Simulation summary

| crystal | case | method | minimum P–Se interatomic distance in charge state +1 [Å] | distance of the P atom from the lattice site, charge +1 [Å] |
|---|---|---|---|---|
| clausthalite (PbSe) | P replacing Pb | DD-RSH-CAM | 2.31 | 0.55 |